{"compound": "As vacancy in the interfacial region between Al₂O₃ and the In-terminated InAs(001) substrate", "system": "8.2 Å into the InAs from interface 2, the lower cation-terminated (001) face of InAs against Al2O3, at a site bonded to 4 In", "method": "r²SCAN", "remark": "one site in one model; one charge is only metastable; the same calculation in HSE06 missed its lab check", "defect transition level (+3/+2) above EV of InAs [eV]": 0.04, "defect transition level (+3/+1) above EV of InAs [eV]": -0.23, "defect transition level (+2/+1) above EV of InAs [eV]": -0.50, "defect transition level (+1/0) above EV of InAs [eV]": 0.48, "defect transition level (+1/-1) above EV of InAs [eV]": 0.40, "defect transition level (0/-1) above EV of InAs [eV]": 0.32}